DFT results

NaNd5Se8 (I-4) | r²SCAN+rVV10 | density 6.46 g/cm^3 | energy relative to the most stable decomposition products -2 meV atom⁻¹
orthorhombic intermetallic ZrVIr (Amm2) | r²SCAN | bulk modulus B0 212 GPa
tetragonal titanium germanide Ti3Ge2 (P4/mbm), (211)-oriented surface | r²SCAN | γ_surf 1.71 J/m2
hexagonal intermetallic PrNi5Sn (P63/mmc) | r²SCAN | average volume per atom 14.6 Å³/atom
tetragonal Ba2Nd2Cu2Ti2O11 (P4/mmm), (104)-oriented surface | r²SCAN (remark: perhaps lowered by a distortion) | γ_surf 1.24 J/m2
rhombohedral Sb8Se3 (R-3m) | r²SCAN | average volume per atom 30.3 Å³/atom
cubic strontium platinum silicide SrPtSi (P213) | r²SCAN | mean energy for a set of vacant lattice sites 2.32 eV
orthorhombic yttrium copper sulfide Y2CuS (Cmcm) | r²SCAN+rVV10 | bulk modulus B0 87 GPa
monoclinic TbCl2F (C2/c), (100)-oriented surface | band alignment (HSE06, as a correction to r²SCAN+rVV10) (remark: 4f levels left out) | minimum band offset relative to GaAs (HSE06) 1.22 eV | HSE06 valence band offset (hole barrier) from GaAs at the most stable surface 3.61 eV | ΔEc relative to GaAs (HSE06, most stable surface) 1.22 eV
orthorhombic Hg2CdSeS2 (Imm2) | HSE | calculated minimum direct band gap 0.72 eV | calculated Eg (with SOC) 0.68 eV
cubic sodium oxide (Fm-3m), start: r²SCAN | G0W0 from r²SCAN | minimum direct G0W0 band gap (r2SCAN starting point) 4.53 eV | energy difference between the lowest direct and fundamental quasiparticle gaps (G₀W₀, r²SCAN starting point) 0.00 eV
cubic platinum zinc germanide PtZnGe (F-43m) | r²SCAN | shear modulus 16 GPa | elastic modulus 47 GPa